Within PET-OMat-S (machine-learned potential), BaCa3Zn2 (space group P4mm) (remark: without LO-TO splitting) is found to have a highest Γ-point phonon frequency of 163 1/cm.
SnSi4Ge2C (space group Cm) was studied in GFN1-xTB (tight binding), where its theoretical band gap equals 0.00 eV.
Within r²SCAN50, AuCrS2 (space group R-3m, No. 166) (biaxial ε_∥ = -1%, (10-10) plane) is found to have a largest local spin magnetic moment μ_spin of 3.021 Bohr magnetons, a total energy per atom referenced to zero strain of 3.127 meV/atom and a mean biaxial stress (tension positive) of -2.609 GPa.
TiPtCuIn (space group F-43m, No. 216) was studied in PBEsol, where its bulk modulus equals 165 GPa.
MgInGaO4 (space group R3m, No. 160) ((0001) biaxial strain, ε_∥ = -3%, ε_⊥ = 0) was studied in HSE06+BSE, where its E_b (lowest direct exciton) equals 0.446 eV and its RI at 589 nm (incl. excitons) equals 1.929.
chlorine (space group P2_1/c, No. 14) (at p = 1.5 GPa) was studied in QSGW, where its theoretical band gap equals 5.80 eV.
Within PET-MAD-S 1.6 (machine-learned potential), Ga3Al2AsSb4 (space group R3m) (-1.6% uniaxial strain along [0001]) is found to have a total energy per atom referenced to zero strain of 2.238 meV/atom and an axial stress under uniaxial loading (tensile positive) of -1.573 GPa.
Within HSE06, Zr2TiAu (space group P4_2/mmc, No. 131) is found to have a theoretical band gap of 0.00 eV.
Within BEEF-vdW, Y2CuLiC (space group P4/mmm) is found to have an atomic volume of 19.3 Å³/atom.
Hf4TiS6Se4 (space group P3m1, No. 156) (under uniaxial strain of +1% in the [1-100] direction) was studied in r²SCAN+D3(BJ), where its average strain perpendicular to the loading direction equals -0.175 %.
Ba2NiTeO6 (space group Fm-3m, No. 225) was studied in r2SCAN (remark: not the ground state), where its ρ equals 6.931 g/cm3 and its unit-cell parameter a equals 8.112 Å.
ZrHf2Ru (space group P4mm, No. 99) was studied in PET-OMAD-S (machine-learned potential), where its elastic stiffness c44 equals 61.47 GPa, its Hill-averaged Poisson ratio equals 0.298, its longitudinal acoustic velocity (polycrystalline average) equals 4.024 km/s, its S-wave velocity of the polycrystalline material equals 2.158 km/s and its θ_D^el equals 268.3 K.